First-principles data

Within r²SCAN+rVV10, Be(N3)Br in C2/c is found to have a lowest optical phonon frequency of 51 1/cm, a highest Γ-point phonon frequency including LO–TO splitting of 2420 1/cm, a combined spectral width of the hyperbolic regions of 390 1/cm and a lowest IR-active phonon frequency of 387 1/cm.